ωB97M-V//ωB97X-D3(BJ) run on the gas-phase protolysis WOF4 + CH3OH → WO(CH3O)F3 + HF (remark: this method missed its lab check on transition metals' reaction enthalpies) finished: reaction enthalpy at 298 K = 4.5 kJ/mol, Gibbs energy of reaction at 100 °C and 1 bar = 5.0 kJ/mol, Gibbs energy of reaction at 200 °C and 1 bar = 5.7 kJ/mol, Gibbs energy of reaction at 300 °C and 1 bar = 6.3 kJ/mol, Gibbs energy of reaction at 400 °C and 1 bar = 7.0 kJ/mol
ωB97M-V/SMD//B3LYP-D4 run on In-N bond breaking by HBr(aq) in InN modeled as an In(OH)2(H2O)-NH2 cluster, 3 further explicit waters, etchant at 1 mol/L, its parts already together, a path on which the metal first binds the new group (remark: this method missed its lab check; the metal has fewer neighbors than in many solids, so may react far more easily than its film; the metal may hold too few waters; ωB97M-V's barriers on metals are below measured ones) finished: Gibbs energy barrier at 25 °C (largest rise from the reactants or any minimum reached first) = 39.6 kJ/mol, log10 of the Eyring rate per bond in s⁻¹ (25 °C, 1 mol/L of preassociated etchant) = 5.9